DFT results

At the optB88-vdW//rev-vdW-DF2 level, the bond-breaking step MoO2I2* → MoO2I* + I* on carbon-precovered molybdenum (110), 8.9 C nm⁻² (1.12 nm² surface supercell) (remark: the same calculation in rev-vdW-DF2 missed its lab check on clean surfaces' barriers; the surface itself rearranges; the layer rearranges into a higher form than its reference, and a lower one may exist; the layer has a lower arrangement that the search missed; may include a further rebuilding of the surface; the products may have a lower form, or attract; the top lies below the separated reactants or products) shows a reverse reaction barrier with respect to separately adsorbed products of -0.01 eV.